DFT results

Calculations on Y5ScSiSe3S2 (Cm) with PET-MAD-S 1.6 (machine-learned potential) yield an atomic volume of 22.7 Å³ per atom.

Calculations on trigonal NiPd<sub>2</sub>Sb<sub>6</sub> (P-31m) with DFT (PBEsol) yield an atomic volume of 22.6 Å³ per atom.

With DFT (r2SCAN), we obtain for orthorhombic Sc<sub>4</sub>S<sub>3</sub> (Cmmm) an atomic volume of 19.2 Å³ per atom.

Calculations on tetragonal AuLa<sub>2</sub>Ge (P4/mmm) with DFT (PBEsol) yield an atomic volume of 25.4 Å³ per atom.

Calculations on tetragonal TiRb<sub>2</sub>Br<sub>4</sub>Cl<sub>2</sub> (I4/mmm) with DFT (r2SCAN) yield an atomic volume of 31.1 Å³ per atom.

Calculations on monoclinic K<sub>2</sub>Na<sub>2</sub>Ag<sub>2</sub>SbBi (Pm) with DFT (PBEsol) yield an atomic volume of 30.3 Å³ per atom.

With rVV10, we obtain for HfSn2S3Se3 (R3) an atomic volume of 25.4 Å³ per atom.

With PET-OMat-S (machine-learned potential), we obtain for hexagonal Co<sub>7</sub>Fe (P-6m2) an atomic volume of 10.8 Å³ per atom.

With rev-vdW-DF2, we obtain for orthorhombic Ge<sub>6</sub>Se<sub>5</sub>S (Imm2) an atomic volume of 23.6 Å³ per atom.

With EAM (force field), we obtain for monoclinic Mo<sub>4</sub>W<sub>3</sub> (C2/m) an atomic volume of 15.8 Å³ per atom.

Calculations on ErRuAuSn (I-4m2) with PET-OMat-S (machine-learned potential) yield an atomic volume of 19.5 Å³ per atom.

With PET-OMat-S (machine-learned potential), we obtain for monoclinic cobalt monosilicide (C2/m) an atomic volume of 11.9 Å³ per atom.

With BEEF-vdW, we obtain for cubic ordered BaMg<sub>0.25</sub>Cd<sub>0.75</sub> (Im-3m) an atomic volume of 39.9 Å³ per atom.

Calculations on PbSnTe2 (P21/m) with rev-vdW-DF2 yield an atomic volume of 33.5 Å³ per atom.

Calculations on tetragonal HgTl<sub>2</sub>SiTe<sub>4</sub> (I-42m) with DFT (r2SCAN) yield an atomic volume of 32.7 Å³ per atom.

Calculations on wurtz-stannite GaCd<sub>2</sub>AgSe<sub>4</sub> with DFT (r2SCAN) yield an atomic volume of 26.9 Å³ per atom.